* reaction Ni(Me-amd)2* + H* → Ni(Me-amd)* + HMe-amd* on Al-terminated NiAl(100), HMe-amd: N,N'-dimethylacetamidine, Me-amd: N,N'-dimethylacetamidinate: rev-vdW-DF2 (remark: this method puts whole depositions too far uphill) reaction energy (each species adsorbed separately) -0.66 eV
* SiH3Cl* → SiH3* + Cl* on the Si-terminated Mo3Si(110) surface with 3.0 CO/nm² preadsorbed, 1.35 nm² of surface per periodic cell: rev-vdW-DF2 (remark: not checked against measurements) reaction energy (each species adsorbed separately) 0.01 eV
* (110) surface of silicon with every outermost atom terminated by a single hydrogen atom, etch step (*Si)SiCl3 → *SiCl + SiCl2(g) (SiCl2 leaving; once the site has reacted with 2 HCl), computational cell spanning 1.25 nm² in the surface plane: HSE06-D3(BJ)//r2SCAN+rVV10 with a ωB97M-V cluster correction (remark: r2SCAN+rVV10 missed its lab check on desorption; may include the relief of strain in an etched pit; other bonds change too) reaction energy (to the separated products) -0.58 eV, desorption energy of the gaseous product 0.47 eV
* the reaction SiH3CH3* → SiH2CH3* + H* on Si-terminated CoSi2(111) precovered with 1.3 iPr-amd per nm², 1.49 nm² cell, iPr-amd: N,N'-diisopropylacetamidinate: optB88-vdW//rev-vdW-DF2 (remark: not checked against measurements) reaction energy (each species adsorbed separately) -0.51 eV
* amorphous SrTiO3, reaction Ti-O + H2 → Ti-H + H-O of one molecule with one Ti-O bond, lowest found in a search over such bonds: r2SCAN on r2SCAN+rVV10 geometries (remark: the same calculation in r2SCAN+rVV10 missed its lab check on reaction energies; a learned potential made the glass; the search is unsure in glasses with a metal; reducing the cations instead may be far more favourable; the attacked bond doesn't fully break) reaction energy (from the free gas and the empty glass, negative if favourable) 0.22 eV
* bond scission of adsorbed CCCHCHO that gives CCCHCO* and H* on iridium (100): rev-vdW-DF2 (remark: not checked against measurements) reaction energy (each species adsorbed separately) -0.24 eV
* Si0.5Ge0.5(100)-(2×1), with one H on each dimer atom, etch step F2(g) → F (on the site's neighbour Si) + F (on the site's own Si), with the surface's Si-Si (the named bond) parted (the first reaction of F2 near the Si-Si back bond of (*GeH)(*Si)2SiH), near the site: one Si that starts bonded to Si at 2.35, Si at 2.36, Si at 2.40 and Ge at 2.41 Å, 1.22 nm² cell: rev-vdW-DF2//r2SCAN+rVV10 (remark: not checked against measurements; one random arrangement of the alloy) reaction energy (from the separated reactants to the product) -6.70 eV
* Al(C2H5)Cl* → AlCl* + C2H5* on Al-terminated Ni2Al3(10-11): optB88-vdW//rev-vdW-DF2 (remark: this method puts whole depositions too far uphill) reaction energy (each species adsorbed separately) -0.44 eV
* the reaction Al(CH3CH(CH2)CH3)3Cl* + ZrCpCl2* → Al(CH3CH(CH2)CH3)2Cl* + Zr(CH3CH(CH2)CH3)CpCl2* on Al-terminated D023-ZrAl3(110): optB88-vdW//rev-vdW-DF2 (remark: this method puts whole depositions too far uphill) reaction energy (each species adsorbed separately) 0.42 eV
* the reaction Hf(N(CH3)2)2(NH3)(Cp)* → Hf(HN(CH3)2)(N(CH3)2)(NH2)(Cp)* on Hf/N-terminated HfN(100): optB88-vdW//rev-vdW-DF2 (remark: this method puts whole depositions too far uphill) reaction energy (each species adsorbed separately) -0.52 eV
* elementary step H2* → 2H* on Mo(110) in the presence of 12.5 CO* per nm², 1.12 nm² of surface per periodic cell: RPBE//rev-vdW-DF2 (remark: not checked against measurements) reaction energy (each species adsorbed separately) -0.25 eV
* F-covered amorphous SiO2 (4.1 F atoms/nm²), etch step (*O)SiF3 + H(g) → *O• + SiHF3(g) (H• breaking the last Si-O back bond, from the Si side; once the site has reacted with 2 HF), site with one Si atom initially bonded to three F (1.56, 1.57, 1.57 Å) and one O (1.60 Å), 1.45 nm² surface cell: RPBE//r2SCAN+rVV10 (remark: not checked against measurements; one patch of a glass that a learned potential made; one site of one small amorphous model; other bonds change too; the surface is metastable, as it has a lower form) reaction energy (from the separated reactants to the separated products) 1.18 eV, reaction energy (from the separated reactants to the adsorbed products, before desorption) 1.51 eV, desorption energy of the gaseous product -0.33 eV
* reaction H2* + Cl* → HCl* + H* on Al/Cu-terminated η2-CuAl(001) (axes b < c < a): RPBE//rev-vdW-DF2 (remark: not checked against measurements) reaction energy (each species adsorbed separately) 1.40 eV
* the reaction O3* → O2* + O* on Rh(211) precovered with 1.7 (Cp) per nm², 1.78 nm² cell: r2SCAN+rVV10//rev-vdW-DF2 (remark: not checked against measurements; an adsorbed state may be short-lived; it may split as it lands; the search may have missed a lower arrangement of the layer; the slab's lower magnetic state isn't used) reaction energy (each species adsorbed separately) -3.02 eV
* a-Si3N4 with coverages of 4.3 nm⁻² for F and 4.3 nm⁻² for NH, etch step (*N)SiF3 + CH3F(g) → *N(CH3) + SiF4(g) (CH3F breaking the last Si-N back bond; once the site has reacted with 2 HF), Si site with initial Si-F bond lengths of 1.57, 1.58 and 1.58 Å and Si-N of 1.67 Å, cleavage of the 1.67 Å bond, 1.16 nm² surface cell: RPBE//r2SCAN+rVV10 (remark: not checked against measurements; its edge-sharing tetrahedra may be unusually reactive; one patch of a glass that a learned potential made; one site of one small amorphous model; the surface is metastable, as it has a lower form) reaction energy (from the separated reactants to the separated products) -0.83 eV, reaction energy (from the separated reactants to the adsorbed products, before desorption) -0.70 eV, desorption energy of the gaseous product -0.13 eV
* otherwise clean GaAs(110) under −3.0% in-plane strain, reaction H* + H* → H2(g) (recombinative desorption) at two bonded surface atoms (Ga-H and As-H), cell cross-section 1.27 nm² parallel to the surface: RPBE//r2SCAN+rVV10 (remark: not checked against measurements) reaction energy (to the separated products) -0.25 eV, reaction energy (to the adsorbed products, before desorption) -0.17 eV, desorption energy of the gaseous product -0.08 eV
* elementary step N2H4* + F* ⟶ NH2NH* + HF* on F-precovered Ru(0001) at 11.8 F per nm², 1.02 nm² of surface per periodic cell: optB88-vdW//rev-vdW-DF2 (remark: not checked against measurements; an adsorbed state may be short-lived) reaction energy (each species adsorbed separately) -0.01 eV
* Ni(111) bearing 1.2 terrace Cl per nm², etch step *NiCl + *Cl → NiCl2(g) (the Ni is an adatom, and takes Cl from the terrace), simulation cell with a 0.83 nm² cross-section parallel to the surface: r2SCAN+rVV10 (remark: not checked against measurements) reaction energy (to the adsorbed products, before desorption) -0.05 eV
* clean (2×2)-reconstructed InN(0001) with indium adatoms, reaction Si2H6(g) → SiH3* + SiH3* (dissociative adsorption; SiH3 goes to the In adatom and SiH3 to the In rest atom) at an adatom and the nearest rest atom (bare In and bare In), cell cross-section 1.30 nm² parallel to the surface: RPBE//r2SCAN+rVV10 (remark: not checked against measurements; its electronic state is in doubt) reaction energy (from the separated reactants to the product) -0.19 eV